First-principles data

Q: What does PBEsol give for zinc silicon nitride (ZnSiN2) (space group R-3m) (biaxially strained by +1.6% in the (0001) plane)?
A: The mean atomic volume is 8.7 Å³/atom.

Q: What does WC give for calcium disilicide (CaSi2) (space group I4/mmm)?
A: The DOS within ~0.2 eV of E_F is 0.405 states/eV per atom and the mean magnitude of the group velocity on the Fermi surface is 6.748 10⁵ m/s.